Relaxed structures from a DFT study of CH3CHCH3 adsorbed on Al-terminated NiAl(100)

They can include metastable forms and reference structures, such as a clean host or a free molecule. Learned potentials proposed many of the starting structures, and made any amorphous part.

A slab (Al48C3H7Ni36), relaxed in rev-vdW-DF2 with the first 48 atoms held:
94
Lattice="10.3862 0 0 -3.9947 9.5872 0 0 0 25" pbc="T T F"
Al 1.997 0.4 6
Al 5.992 1.198 6
Al -0.399 1.997 6
Al 3.595 2.796 6
Al 7.59 3.595 6
Al 1.198 4.394 6
Al 5.193 5.193 6
Al -1.198 5.992 6
Al 2.796 6.791 6
Al 6.791 7.59 6
Al 0.399 8.389 6
Al 4.394 9.188 6
Ni 0 0 7.44
Ni 3.995 0.799 7.44
Ni 7.989 1.598 7.44
Ni 1.598 2.397 7.44
Ni 5.593 3.196 7.44
Ni -0.799 3.995 7.44
Ni 3.196 4.794 7.44
Ni 7.19 5.593 7.44
Ni 0.799 6.392 7.44
Ni 4.794 7.19 7.44
Ni -1.598 7.989 7.44
Ni 2.397 8.788 7.44
Al 1.997 0.4 8.881
Al 5.992 1.198 8.881
Al -0.399 1.997 8.881
Al 3.595 2.796 8.881
Al 7.59 3.595 8.881
Al 1.198 4.394 8.881
Al 5.193 5.193 8.881
Al -1.198 5.992 8.881
Al 2.796 6.791 8.881
Al 6.791 7.59 8.881
Al 0.399 8.389 8.881
Al 4.394 9.188 8.881
Ni 0 0 10.321
Ni 3.995 0.799 10.321
Ni 7.989 1.598 10.321
Ni 1.598 2.397 10.321
Ni 5.593 3.196 10.321
Ni -0.799 3.995 10.321
Ni 3.196 4.794 10.321
Ni 7.19 5.593 10.321
Ni 0.799 6.392 10.321
Ni 4.794 7.19 10.321
Ni -1.598 7.989 10.321
Ni 2.397 8.788 10.321
Al 1.976 0.39 11.778
Al 5.997 1.198 11.786
Al -0.41 1.981 11.773
Al 3.6 2.79 11.764
Al 7.589 3.57 11.778
Al 1.201 4.386 11.751
Al 5.191 5.222 11.776
Al -1.203 5.991 11.752
Al 2.807 6.81 11.777
Al 6.784 7.597 11.786
Al 0.426 8.398 11.774
Al 4.392 9.193 11.801
Ni 1.607 2.4 13.23
Ni 5.569 3.252 13.245
Ni -0.79 4.008 13.204
Ni 3.183 4.786 13.207
Ni 7.209 5.567 13.241
Ni 0.797 6.365 13.196
Ni -1.556 7.968 13.22
Ni 3.957 0.795 13.261
Ni 4.785 7.256 13.331
Ni 8.002 1.54 13.361
Ni 2.455 8.811 13.354
Ni 6.328 9.579 13.353
Al 1.979 0.375 14.607
Al 5.936 1.253 14.578
Al -0.369 2.058 14.576
Al 3.579 2.813 14.623
Al 7.596 3.586 14.609
Al 1.199 4.397 14.624
Al 5.178 5.231 14.62
Al -1.177 5.977 14.619
Al 2.763 6.743 14.6
Al 6.851 7.556 14.602
Al 0.42 8.365 14.597
Al 4.394 9.182 14.892
C 4.403 9.206 16.931
H 0.078 0.332 17.204
H 4.688 8.17 17.204
H 2.263 8.764 17.228
H 6.655 0.912 17.254
H 9.232 1.621 17.252
C 9.438 0.567 17.53
C 3.029 9.492 17.542
H 9.428 0.536 18.636
H 3.066 9.483 18.647

A slab (Al48C3H7Ni36), relaxed in rev-vdW-DF2 with the first 48 atoms held:
94
Lattice="10.3862 0 0 -3.9947 9.5872 0 0 0 25" pbc="T T F"
Al 1.997 0.4 6
Al 5.992 1.198 6
Al -0.399 1.997 6
Al 3.595 2.796 6
Al 7.59 3.595 6
Al 1.198 4.394 6
Al 5.193 5.193 6
Al -1.198 5.992 6
Al 2.796 6.791 6
Al 6.791 7.59 6
Al 0.399 8.389 6
Al 4.394 9.188 6
Ni 0 0 7.44
Ni 3.995 0.799 7.44
Ni 7.989 1.598 7.44
Ni 1.598 2.397 7.44
Ni 5.593 3.196 7.44
Ni -0.799 3.995 7.44
Ni 3.196 4.794 7.44
Ni 7.19 5.593 7.44
Ni 0.799 6.392 7.44
Ni 4.794 7.19 7.44
Ni -1.598 7.989 7.44
Ni 2.397 8.788 7.44
Al 1.997 0.4 8.881
Al 5.992 1.198 8.881
Al -0.399 1.997 8.881
Al 3.595 2.796 8.881
Al 7.59 3.595 8.881
Al 1.198 4.394 8.881
Al 5.193 5.193 8.881
Al -1.198 5.992 8.881
Al 2.796 6.791 8.881
Al 6.791 7.59 8.881
Al 0.399 8.389 8.881
Al 4.394 9.188 8.881
Ni 0 0 10.321
Ni 3.995 0.799 10.321
Ni 7.989 1.598 10.321
Ni 1.598 2.397 10.321
Ni 5.593 3.196 10.321
Ni -0.799 3.995 10.321
Ni 3.196 4.794 10.321
Ni 7.19 5.593 10.321
Ni 0.799 6.392 10.321
Ni 4.794 7.19 10.321
Ni -1.598 7.989 10.321
Ni 2.397 8.788 10.321
Al 4.394 9.191 11.747
Al 1.997 0.422 11.779
Al 5.987 1.205 11.761
Al -0.389 2.013 11.776
Al 3.593 2.799 11.782
Al 7.611 3.604 11.78
Al 1.2 4.396 11.8
Al 5.169 5.182 11.776
Al -1.194 5.99 11.783
Al 2.784 6.773 11.778
Al 6.799 7.587 11.758
Al 0.399 8.362 11.777
Ni 4.015 0.757 13.236
Ni 7.982 1.585 13.207
Ni 7.145 5.598 13.232
Ni 4.793 7.212 13.199
Ni 2.415 8.795 13.204
Ni 6.38 9.573 13.202
Ni 1.582 2.459 13.343
Ni 5.638 3.196 13.273
Ni -0.734 4.001 13.342
Ni 3.145 4.776 13.344
Ni 0.803 6.336 13.345
Ni -1.617 8.026 13.269
Al 1.982 0.427 14.618
Al 6.012 1.178 14.619
Al -0.436 1.938 14.598
Al 3.647 2.748 14.57
Al 7.624 3.596 14.621
Al 5.172 5.211 14.609
Al -1.262 6.019 14.576
Al 2.829 6.837 14.604
Al 6.764 7.601 14.618
Al 0.421 8.373 14.609
Al 4.395 9.188 14.621
Al 1.205 4.403 14.876
C 1.134 4.268 16.906
H 2.97 3.073 17.148
H 0.49 3.377 17.063
H -0.567 5.637 17.207
H 3.194 4.817 17.413
H 1.024 6.391 17.439
C 2.487 3.982 17.558
C 0.456 5.456 17.59
H 2.388 3.819 18.648
H 0.363 5.298 18.68
